First-principles data

r²SCAN+U predicts that BaCuCoF6 (C2) has a calculated least direct gap of 1.61 eV.

r2SCAN meta-GGA predicts that MgGa2GeN4 (I-42m) has an electronic permittivity of 5.13, an ionic permittivity of 4.17, a refractive index of 2.27, a birefringence of 0.033, a reflectance below the gap of 0.150 and an electronic polarisability of 12.8 Å³ per formula unit.

r²SCAN+rVV10 gives Na4BaCl6 (Cmcm) (remark: without LO-TO splitting) a highest zone-center phonon frequency of 265 cm-1.

HSE06 + SOC predicts that holes in Sr6ZrO8 (Fm-3m) has a Seebeck coefficient at 300 K (doping 1e+18 per cm³) of 774 μV/K, a Seebeck coefficient at 300 K (doping 1e+19 per cm³) of 576 μV/K, a Seebeck coefficient at 300 K (doping 1e+20 per cm³) of 378 μV/K and a Seebeck coefficient at 300 K (doping 1e+21 per cm³) of 185 μV/K.

r²SCAN+U gives γ-Na2UF6 a highest phonon frequency of 514 cm-1, a highest longitudinal phonon frequency at gamma of 507 cm-1, a mean phonon frequency of 230 cm-1, a Debye temperature of the mean phonon frequency of 441 K, a widest phonon gap of 0 cm-1 and a zero point energy of 42.8 meV/atom.

r2SCAN meta-GGA predicts that LiY(CN2)2 (Pbcn) (remark: has imaginary modes) has a highest phonon frequency of 2253 cm-1.

r²SCAN+rVV10 gives zinc tungsten oxide (ZnWO4) (C2/c) (at a temperature of 600 K) a cubic forces at classical thermal displacements percent of harmonic of 20, a four phonon percent of heat carrying phonons scattering of 17 and a tunnelling percent of conductivity of 15.

r²SCAN and r²SCAN+rVV10 predicts that NH4NaPO3F·H2O (Pc) has a refractive indices for light polarised (at θ = 86° from z and φ = 0° from x) of 1.469, a refractive indices for light polarised (along b) of 1.471 and a refractive indices for light polarised (at θ = 4° from z and φ = 180° from x) of 1.497.

HSE06 + SOC gives electrons in anti-Ruddlesden-Popper Ba4Sb2O (I4/mmm) a highest power factor over relaxation time (with a coefficient of at least 100 microvolt per K, 900 K) of 11 ×10¹⁰ W/(m K² s).

r²SCAN+rVV10 predicts that bismuth(III) telluride (Bi2Te3) (P-3m1) (at a temperature of 300 K) has a frequency below which heat is carried (50%) of 25 cm-1 and a frequency below which heat is carried (90%) of 86 cm-1.

r²SCAN+rVV10 gives ordered SrSe0.5S0.5 (R-3m) (at a temperature of 300 K) a lattice thermal conductivity (a) of 8.3 W/(m K), a lattice thermal conductivity (b) of 8.3 W/(m K) and a lattice thermal conductivity (c) of 8.5 W/(m K).

r2SCAN meta-GGA predicts that LuYO3 (C2) has an electronic permittivity of 3.81, an ionic permittivity of 8.99, a refractive index of 1.95, a birefringence of 0.002, a reflectance below the gap of 0.104 and an electronic polarisability of 8.31 Å³ per formula unit.

r2SCAN meta-GGA predicts that BiRh3O6 (Cmmm) has a rms displacement at 298 K (Bi, a) of 0.092 Å, a rms displacement at 298 K (Bi, b) of 0.078 Å, a rms displacement at 298 K (Bi, c) of 0.059 Å, a rms displacement at 298 K (Rh, a) of 0.049 Å, a rms displacement at 298 K (Rh, b) of 0.051 Å and a rms displacement at 298 K (Rh, c) of 0.061 Å.

r²SCAN + SOC gives YbCdGe (P-62m) (remark: The undoped crystal's own electrons and holes change the coefficient by 10 μV/K or more up to 10²¹ per cm³ at 300 K, up to 10²¹ at 600 K and up to 10²¹ at 900 K, and the second set's often at heavier doping and lower temperature too. Those values, of which some even have their sign reversed, hang on the overlap, and on giving electrons and holes the same relaxation time. r2SCAN can close a real gap) a undoped Seebeck coefficient with scattering by density of states (300 K) of -73 μV/K, a undoped Seebeck coefficient with scattering by density of states (600 K) of -73 μV/K and a undoped Seebeck coefficient with scattering by density of states (900 K) of -76 μV/K.

r2SCAN meta-GGA gives MgPtSi (Pnma) a thermal expansion at 300 K (a) of 21.0 ppm/K, a thermal expansion at 300 K (b) of 23.0 ppm/K and a thermal expansion at 300 K (c) of -2.5 ppm/K.

r²SCAN+rVV10 gives Cs2CeI2Br4 (I4/mmm) a formation energy of -1.8 eV/atom.